Task: estimate the GGA-PBE result for CaNi2Se4 [Fd-3m] (at the lattice parameters of CaMn2Se4).
Answer: DOS near EF (about ±0.4 eV) 0.729 states/eV per atom, spin polarization near EF 39.05 % and largest on-site spin moment 0.634 μB

Task: estimate the PET-OMAD-S+D3(BJ) (machine-learned potential) result for Li7SbO6 [R3] (+2.4% shear strain between [1-100] and [11-20]).
Answer: E_strained − E_unstrained 0.906 meV atom⁻¹ and tangential stress 1.310 GPa

Task: estimate the GGA-PBE result for SnGe4Si [P3m1] (biaxial ε∥ = -0.75%, (11-20) plane).
Answer: theoretical band-gap energy 0.00 eV

Task: estimate the GGA-PBE result for ordered Ge0.25Si0.75O2 [Cmmm] (+3% equibiaxial strain in (010), other strain components zero).
Answer: theoretical band-gap energy 2.78 eV

Q: What does r2SCAN+D4 give for Ga2AlSb3 [C2/m] (biaxial ε∥ = +1%, (001) plane)?
A: The DOS near EF (about ±0.2 eV) is 0.330 states/eV per atom.

Task: estimate the PBE0@PBE result for HfZrO3S [Pmm2].
Answer: theoretical band-gap energy 3.55 eV

Task: estimate the GFN1-xTB (tight binding) result for wurtzite aluminum arsenide (ε_[11-20] = -3.6%, uniaxial).
Answer: E_strained − E_unstrained 7.615 meV atom⁻¹ and uniaxial stress (tension positive) -3.275 GPa

Q: What does PBE+U give for EuB2C [Pbam]?
A: The enthalpy of formation is -0.21 eV per atom.

Task: estimate the GGA-PBE result for ordered Ga0.6Al0.4Sb [R3m] (remark: doubtful: it includes the strain energy of another functional's geometry).
Answer: enthalpy of formation -0.15 eV per atom

Q: What does MACE-MPA-0 (machine-learned potential) give for Pb2HfTaO6 [P4/mmm]?
A: The VRH shear modulus G is 64.66 GPa, the Hill-averaged Young's modulus is 171.9 GPa, the elastic constant C11 is 299.0 GPa, the elastic constant C12 is 99.47 GPa, the elastic constant C13 is 104.5 GPa and the elastic constant C33 is 294.6 GPa.

Task: estimate the GGA-PBE result for Ta2V2CN3 [P-6m2].
Answer: enthalpy of formation -0.83 eV per atom

Task: estimate the LAK result for full-Heusler MnCo2Si.
Answer: DOS near EF (about ±0.2 eV) 0.263 states/eV per atom, average electron speed at the Fermi level 6.145 10⁵ m/s, spin polarization near EF 91.59 % and largest on-site spin moment 3.203 μB
In the lab, it shows an ordered moment of 3.6 μB (L21, for Mn).

Q: What does r²SCAN give for tantalum arsenide [I4_1md]?
A: The volume is 17.4 Å^3/atom.

Q: What does HSE06@PBE give for InAlO3 [Imma] (+2% biaxial strain in the (010) plane)?
A: The theoretical Eg (direct) is 3.021 eV.

Task: estimate the GGA-PBE result for Co2Al5 [P6_3/mmc].
Answer: DOS near EF (about ±0.4 eV) 0.285 states/eV per atom

Q: What does PBE+U give for GdFe4B4 [P4_2/n]?
A: The enthalpy of formation is -0.46 eV per atom.